formula & symmetry & case & theory & remark & result \\
\hline
TiHf2Mg2(110) & I4/mmm & film thickness 4.2 Å & LDA & - & electronic DOS in a window of about ±0.2 eV centered on the Fermi energy 1.161 states/eV per atom \\
ZnCuLaMg(110) & F-43m & film thickness 9.7 Å & vdW-DF & - & electronic DOS in a window of about ±0.2 eV centered on the Fermi energy 0.612 states/eV per atom \\
AcCsSSe(11-20) & R3m & film thickness 8.9 Å & sX-LDA & - & electron affinity 2.0 eV \\
alpha-SnO & P4/nmm & Cd substituting for Sn, 1 in 16 & r2SCAN+rVV10 & - & a-axis lattice constant 3.776 Å; lattice parameter c 4.719 Å; average bond length at the dopant site (4 nearest neighbors) 2.313 Å; per-atom volume change ΔV/V0 -1.769 % \\
AlB2-type scandium diboride & P6/mmm & N-for-B substitution (N_B), sublattice concentration 1/16 & r2SCAN+D3(BJ)-ATM & - & electronic DOS in a window of about ±0.4 eV centered on the Fermi energy 0.258 states/eV per atom \\
Ni2Si & - & (100) film, about 8 Å thick, with Pt for the outermost Ni & HSE06 & - & workfunction 5.1 eV \\
Cu6Ni5Rh & P2/m & - & PBEsol & - & heat of formation 0.1 eV/atom \\
Ca3Hg2AsP3 & Cm & - & r²SCAN & - & average distance from As to its 6 nearest neighbors 2.877 Å; average distance from P to its 6 nearest neighbors 2.832 Å \\
HgMg2S3 & Fdd2 & In-for-Hg substitution (In_Hg), sublattice concentration 1/4 & r²SCAN & - & a-axis lattice constant 8.155 Å; lattice parameter b 24.44 Å; lattice parameter c 11.57 Å; average bond length at the dopant site (4 nearest neighbors) 2.591 Å; per-atom volume change ΔV/V0 1.409 % \\
Pd2Pt3Fe4(001) & C2/m & film thickness 7.7 Å & r2SCAN+SOC & - & electronic DOS in a window of about ±0.2 eV centered on the Fermi energy 0.622 states/eV per atom; largest atomic spin magnetic moment 3.413 Bohr magnetons; magnitude of the largest atomic orbital magnetic moment 0.126 Bohr magnetons \\
6R-tantalum(IV) selenide & - & Y-for-Ta substitution (Y_Ta) (site 1 of 2), sublattice concentration 1/8 & rVV10 & doubtful: the cells may differ in a second way, such as a distortion that only some of them made, so their differences needn't come from the stated change & electronic DOS in a window of about ±0.4 eV centered on the Fermi energy 0.495 states/eV per atom \\
Ag2TeS2Se & Cmc21 & - & HSE06 & - & heat of formation -0.1 eV/atom \\